Li$_2$B$_2$Se$_5$ (No. 15) / derived from G₀W₀@r2SCAN / calculated G0W0 direct quasiparticle gap: 3.14 eV
KYBeF$_6$ (No. 11), gap: G0W0 / G₀W₀@r2SCAN / calculated G0W0 direct quasiparticle gap: 12.44 eV
AgBSe$_2$ (No. 122) / derived from G₀W₀@r2SCAN / calculated G0W0 direct quasiparticle gap: 2.74 eV